First-principles data

compound	space group	case	theory	remark	E<sub>surf</sub> [J/m2]
(101)-oriented Sc<sub>2</sub>GeO<sub>2</sub> surface	No. 139	-	DFT (r2SCAN)	perhaps lowered by a distortion	0.53
NiIrGe2	P21/m	(11-1) surface, no spin	DFT (r2SCAN)	-	1.49
(122)-oriented Cu<sub>4</sub>Pd surface	No. 84	-	DFT (r2SCAN)	-	1.53
La3ZnO	Imma	(010) surface	r2SCAN+rVV10	-	1.04
(021)-oriented Ga<sub>4</sub>NiCa surface	No. 63	no spin	DFT (r2SCAN)	-	1.09
(0001)-oriented Al<sub>15</sub>Mg<sub>2</sub>Ca<sub>2</sub> surface	No. 166	-	DFT (r2SCAN)	-	0.79
Er2RhAl4Ge2	I4/mmm	(001) surface	DFT (r2SCAN)	-	1.07
(001)-oriented NiVB surface	No. 62	no spin	DFT (r2SCAN)	-	3.62
TaVO5	Pnma	(100) surface	DFT (r2SCAN)	-	0.54
(100)-oriented Ba<sub>3</sub>Sb<sub>4</sub> surface	No. 43	-	r2SCAN+rVV10	-	0.51
Li6Ba2Mg	C2/m	(310) surface	r2SCAN+rVV10	-	0.49
(010)-oriented Nb<sub>3</sub>Rb<sub>2</sub>F<sub>9</sub> surface	No. 12	-	DFT (r2SCAN)	-	0.15